Within DFT (LDA), the scandium aluminum chloride ScAlCl6 (R3) is found to have an atomic volume of 22.2 A^3/atom.